Al1 Mo3 (space group Pm3̄n), suspended (111)-oriented film, 0.46 nm in thickness,, 7-atomic-layer slab with two Al-terminated surfaces
functional: PBEsol on rescaled r²SCAN geometries
density of states at the Fermi level: 0.996 states/(eV atom)

O interstitial near the SiO₂/Si₃N₄ interface, within amorphous Si₃N₄, 0.5 Å off interface 1, attached to 2 Si in charge state q = +1, to 2 Si in charge state q = -2
functional: HSE06 hybrid DFT
remark: one site in one model; the defect moves or rebonds away from this site; its depth differs with its charge; this method missed its lab check
effective correlation energy U (charge 0): 1.35 eV
effective correlation energy U (charge -1): 0.21 eV

amorphous In2O3, O atom (bonded to 4 In; to 5 In without the defect; 2.97 Å from the defect) at an O vacancy (charge +2; the missing O was bonded to 3 In; nearest metals In at 2.1 Å, In at 2.5 Å, In at 3.3 Å, In at 3.4 Å and In at 3.5 Å)
functional: r2SCAN meta-GGA
remark: not checked against measurements; a learned potential made the glass; includes a lasting rearrangement of the glass; without the cell's charged background, about 0.2 eV higher per unit of positive charge; with the core hole its sign may differ
initial-state O 1s binding-energy shift (relative to its element's mean in the defect-free film): 0.49 eV
initial-state O 1s binding-energy shift (relative to the same atom without the defect): 0.22 eV

bare ruthenium(0001), HfI4 adsorbed on a full inhibitor layer of pyridine (bound by pyridine → pyridine*; 2.5 per nm²), less one molecule per cell,, 1.57 nm² surface unit cell
functional: rev-vdW-DF2//r²SCAN+rVV10
remark: not checked against measurements; the inhibitors move aside, over an unknown barrier
molecular adsorption energy (negative if bound): -3.51 eV

α′-Ag3In (space group Pm-3m), r2SCAN structure
functional: r²SCAN + SOC
ballistic conductance per area (across the (001) plane): 0.785 ×10¹⁵ S/m²
ballistic conductance per area (across the (110) plane): 0.838 ×10¹⁵ S/m²
ballistic conductance per area (across the (111) plane): 0.823 ×10¹⁵ S/m²

gaseous RhMeCl2⁺, doublet, cation of: dichloro(methyl)rhodium
functional: r²SCAN-D4//ωB97X-D3(BJ)
remark: a ground state's spin is unsure
electronic energy of the quartet relative to the doublet: -0.15 eV

a free-standing (100) film of 6 cation layers cut from monoclinic (P21/c) Hf0.5Zr0.5O2, Hf and Zr in alternate planes, with 2 HCl taken up on each face per 27 Å² cell
functional: r²SCAN+rVV10
remark: not checked against measurements; sensitive to the arrangement of H; the k-mesh can miss a band edge
ionisation energy (mean of both faces): 7.98 eV
electron affinity (mean of both faces): 4.24 eV
theoretical band gap (counting any surface states): 3.7 eV

monoclinic HfO2 (space group P21/c), Al on Hf's site next to N on O's site, charge +1, spin 1/2, on the O site with 3 Hf at a mean 2.08 Å, about C1 symmetry, nucleus: O with 1 N at 1.37 Å and 2 Hf at 2.06 to 2.18 Å, 1.37 Å from the atom with the most spin
functional: r²SCAN on HSE06 geometries
remark: this charge is never the stable one; in a test radical the isotropic part was over 25% off the all-electron value
isotropic ¹⁷O hyperfine coupling a: -28.8 MHz
axial ¹⁷O hyperfine coupling b (A∥ = a + 2b): -29.0 MHz

(111)-oriented diamond with hydrogen termination (one H per topmost C), band of the C-H stretch of CH bonded to three C (mixed with the motion of the slab's own bonds; 16 modes per cell), 0.9 nm² supercell
functional: DFT (PBEsol)
remark: not checked against measurements; rough, from few k-points
infrared intensity (per cell, summed over both in-plane directions): 0.0 km/mol

gas-phase dissociative ionization e⁻ + AlH(NMe2)2 → Al(NMe2)2⁺ + H + 2 e⁻
functional: ωB97M-V//ωB97X-D3(BJ)
remark: not checked against measurements
thermochemical threshold energy at 0 K: 9.95 eV

gas-phase reaction BMe2(Me-amd) → BMe(Me-amd) + Me, Me-amd: N,N'-dimethylacetamidinato
functional: a collision-limit estimate on r²SCAN-D4//PBE0-D3(BJ)
remark: not checked against measurements
log10 of an upper bound on the high-pressure rate constant in s⁻¹ (200 °C): -15.3
log10 of an upper bound on the high-pressure rate constant in s⁻¹ (300 °C): -9.4
log10 of an upper bound on the high-pressure rate constant in s⁻¹ (400 °C): -5.2

α-quartz SiO2 (space group P3221), P on Si's site next to P on Si's site, charge +1, spin 1/2, about C1 symmetry, nucleus: O with 1 P at 1.55 Å and 1 Si at 1.67 Å, 4.24 Å from the atom with the most spin
functional: DD-PBE0 on HSE06 geometries
remark: this charge is never the stable one
isotropic ¹⁷O hyperfine coupling a: -5.51 MHz
axial ¹⁷O hyperfine coupling b (A∥ = a + 2b): -2.81 MHz
quadrupole coupling eQVzz/h of ¹⁷O: -7.08 MHz
net spin on the atom (in its Voronoi cell): 0.014 electrons

clean (001) face of TiSi₂ in the C54 structure, surface Ti atom (bonded to 6 Si, and to N of the adsorbate; 0.1 Å below the adsorbate-free surface's top heavy atom) beside reacted NO (split into N (on Si and Ti) and O (on Si and Ti)), adsorbed at an areal density of 0.64/nm²
functional: RPBE ΔSCF on r²SCAN+rVV10 geometries
remark: its lab check passed, but had no case like this; the thin slab distorts; the surface is metastable, as it has a lower form; its calibration, in a metal, may not carry over; other products may be lower
core-level Ti 2p3/2 binding energy (from the Fermi level, calibrated to one measured line): 453.91 eV

Hf(NH₂)Cl₄(ads) → Hf(NH)Cl₄(ads) + H(ads) on HfN(100) with mixed Hf/N termination
functional: r²SCAN+rVV10//rev-vdW-DF2
remark: the same calculation in rev-vdW-DF2 missed its lab check; the program warned about an electronic state
activation barrier from the adsorbed reactant: 1.38 eV

FeB-type HfSi (space group Pnma), monocrystalline with (110) top facet, current flow in the plane of that facet and normal to [001], zero surface specularity
functional: r²SCAN + a Boltzmann size-effect model
remark: not checked against measurements; its bulk resistivity comes from a calculation that missed its lab check
square-wire resistivity at 295 K (5 nm wide): 75.1 μΩ cm
square-wire resistivity at 295 K (10 nm wide): 46.7 μΩ cm
square-wire resistivity at 295 K (20 nm wide): 32.1 μΩ cm

C₂H₄ on the bare cobalt (0001) surface, molecular adsorption, coverage 1.19 nm⁻²
functional: RPBE
remark: the same calculation in r2SCAN+rVV10 missed its lab check
adsorption energy (negative if bound): -0.26 eV

low-density amorphous InGaZnO₄ (5.53 g/cm³), O atom (bonded to 1 In and 2 Ga; 2.67 Å from the defect) at an O vacancy holding two H (charge 0; as two H on metals; the missing O was bonded to 2 In, 1 Ga and 1 Zn; nearest metals Ga at 1.7 Å, Zn at 2.1 Å, In at 2.5 Å, In at 2.8 Å and Ga at 2.9 Å)
functional: r2SCAN meta-GGA
remark: not checked against measurements; a learned potential made the glass; with the core hole its sign may differ
initial-state O 1s binding-energy shift (relative to its element's mean in the defect-free film): 0.66 eV
initial-state O 1s binding-energy shift (relative to the same atom without the defect): -0.19 eV

amorphous In-Ga-Zn-O (In:Ga:Zn = 1:3:6), O atom (neighbours Zn at 1.92 Å (which has 4 O), Zn at 2.00 Å (5 O), In at 2.02 Å (4 O); 2.41 Å from the defect) at an O vacancy holding one H (charge -1; as H on metal; the missing O was bonded to 1 Ga and 2 Zn; nearest metals Ga at 1.5 Å, Zn at 1.7 Å, Zn at 1.8 Å, Zn at 2.7 Å and Ga at 3.3 Å)
functional: LAK on r²SCAN geometries
remark: such values missed their lab check; a learned potential made the glass; metals trap two of the electrons, and in HSE06 such forms are almost never as stable as charge +1
quadrupole coupling C_Q of ¹⁷O: -4.69 MHz
field-gradient asymmetry η: 0.78

BCC Mo asymmetric tilt GB (Σ3, GB planes (11 11 4̄)/(1 1 16), tilt axis [11̄0])
functional: r2SCAN meta-GGA
remark: not checked against measurements
work of separation: 5.22 J/m²

amorphous Al₂O₃ surface bearing 7.2 OH groups per nm², MoO2Cl2 adsorbed on a full inhibitor layer of CF3COOH (bound by CF3COOH + OH* → C2O2F3* + H2O; 3.6 per nm²), in-plane cell area 1.11 nm², pressure of the gas 10 Pa
functional: transition-state theory on optB88-vdW//r²SCAN+rVV10
remark: not checked against measurements; one patch of a glass that a learned potential made; the slab has a lower form; with estimated vibrations
log10 of the equilibrium fractional coverage by the intact molecule, ignoring reactions (400 °C): -7.7

the gas-phase dissociative electron attachment e⁻ + AlH3(NH3) → AlH2(NH3)⁻ (as loosely held pieces) + H
functional: CCSD(T)//ωB97X-D3(BJ)
remark: not checked against measurements
thermochemical threshold energy at 0 K: 3.40 eV

thermal ALD of CuAl2 on Al-terminated θ-CuAl2(001) from [Cu(Me-amd)]2, then Al(N(CH3)2)3, then H2, doses: 10 Pa for 2 s then 100 Pa for 10 s then 100 Pa for 10 s, with 5 s purges, Me-amd: N,N'-dimethylacetamidinate
functional: a mean-field microkinetic model on rev-vdW-DF2 (worse than guessing on published processes)
remark: this model missed its lab check; growth from the precursor alone may be false; the precursor already loosens a ligand as it lands; the model has no sink for the precursor's carbon, so any that stays limits growth; saturation is unsure, as dense layers rebuild the surface; no growth of CuAl2, with solid C favoured; that may be false, as this functional puts deposition too far uphill; not yet steady
net Al growth per cycle (100 °C): 0.00 atoms/nm²
net Cu growth per cycle (100 °C): 0.00 atoms/nm²
net Al growth per cycle (200 °C): 0.00 atoms/nm²
net Cu growth per cycle (200 °C): 0.00 atoms/nm²

W(CH₂)(CH₃)₅ adsorbed on Si-terminated t-WSi₂(112)
functional: RPBE//rev-vdW-DF2
remark: the same calculation in rev-vdW-DF2 missed its lab check; some starts fell apart, so it may be short-lived
formation energy (against W(s), CH4(g) and H2(g)): 7.80 eV

B-substituted wurtzite AlN (16.7% of all cation sites) with neighboring c-plane cation layers filled one by one, no external stress, supercell composition Al₄₀B₈N₄₈
functional: HSE06 hybrid DFT
static permittivity perpendicular to c (at fixed strain): 8.35
static permittivity along c (at fixed strain): 9.40